Calculated properties

Crystal & Symmetry & Case & Method & Remark & Result \\
\hline
Mo$_2$Co$_3$ & R$\bar{3}$m, No. 166 & at the lattice parameters of Fe$_2$Co$_3$ & PBEsol & - & mean density of states in a window of roughly ±0.2 eV centred on E$_F$ 1.446 states/eV per atom; spin polarisation near the Fermi level -17.54 %; maximum atom-resolved spin moment 1.017 μB \\
RhSn2 & I4/mcm & +2% biaxial strain in the (001) plane, other dimensions held & r²SCAN & doubtful & strain energy E$_s$ 13.10 meV per atom \\